{"formula": "indium monobromide", "sg": "Cmcm", "case": "In-site Cd, 1-in-12 replacement", "xc": "PBEsol", "remark": "doubtful", "net spin magnetic moment per cell [Bohr magnetons]": 0.420, "largest atomic spin magnetic moment [Bohr magnetons]": 0.088}
{"formula": "Ca3FeN3", "sg": "Cmcm", "case": "(110) surface, 12.8 Å film", "xc": "vdW-DF-cx", "remark": "doubtful: it includes the strain energy of another functional's geometry", "surface energy [J/m^2]": 1.64}
{"formula": "La2Zn5Sn", "sg": "P21/m", "case": "neutral antisite Zn on the Sn sublattice, 32-site supercell", "xc": "OFR2", "DOS near E_F (about ±0.4 eV) [states/eV per atom]": 0.543}
{"formula": "trizinc divanadate", "sg": "R-3m", "xc": "r2SCAN", "orientationally averaged effective hole mass (harmonic average) [m₀]": 1.370, "arithmetic mean of the Voigt and Reuss shear moduli [GPa]": 53.22, "E_VRH [GPa]": 141.5, "elastic tensor component C11 [GPa]": 200.5, "elastic tensor component C12 [GPa]": 100.0, "elastic tensor component C13 [GPa]": 100.1}
{"formula": "Sc5FeZn4", "sg": "P4/mmm", "xc": "PBEsol", "softest optical mode frequency at q = 0 (negative if unstable) [cm⁻¹]": 62.14}
{"formula": "GaAlPAs", "sg": "P3m1", "case": "neutral As-on-Al antisite, 36-atom cell, from the pure elements", "xc": "r2SCAN", "energy of formation [eV]": 2.88}
{"formula": "RuCo5Cu2", "sg": "P-6m2", "case": "Co-site Mn (site 2 of 3), Mn doping level: 20%", "xc": "PBEsol", "remark": "doubtful", "unit cell dimension a [Å]": 2.506, "unit-cell parameter c [Å]": 16.27, "average bond length at the dopant site (12 nearest neighbors) [Å]": 2.459, "ΔV/V (per-atom volumes) [%]": -0.671}
{"formula": "InAl3AsP3", "sg": "Pmm2", "xc": "PET-OMat-S (machine-learned potential)", "K_0 [GPa]": 72}
{"formula": "CoAg3Zn4", "sg": "P4/mmm", "xc": "HISS", "DOS near E_F (about ±0.2 eV) [states/eV per atom]": 0.214}
{"formula": "Sc4S3", "sg": "Cmmm", "xc": "PBEsol", "volume [Å3/atom]": 18.6}
{"formula": "TaN", "sg": "P-62m", "case": "Bi substituting for Ta (6-fold site), 1 in 18", "xc": "PBEsol", "DOS near E_F (about ±0.4 eV) [states/eV per atom]": 0.143}
{"formula": "Sc2In3N5", "sg": "R3m", "case": "neutral Sc vacancy (site 2 of 2), 30-atom cell, from the pure elements", "xc": "HSE06", "remark": "doubtful: it includes the strain energy of another functional's geometry", "energy of formation [eV]": 10.19}
{"formula": "GaAl2NP2", "sg": "Imm2", "xc": "HSE06", "calculated E_gap [eV]": 1.27}
{"formula": "Ti2MnFe (110) surface", "sg": "P4/mmm", "case": "thickness t = 8.3 Å", "xc": "r2SCAN", "remark": "doubtful", "DOS near E_F (about ±0.2 eV) [states/eV per atom]": 0.924, "spin polarisation of the electronic states near the Fermi level [%]": -42.49, "largest atomic spin magnetic moment [Bohr magnetons]": 3.419}
{"formula": "Zr4AlGe7", "sg": "C2", "case": "neutral Al-site vacancy, 48-site supercell", "xc": "r2SCAN", "mean outward displacement of first-shell atoms from the defect site [Å]": -0.018, "maximum host-atom displacement Δr_max [Å]": 0.088}
{"formula": "CrNbCN", "sg": "R3m", "xc": "r2SCAN", "K_0 [GPa]": 271}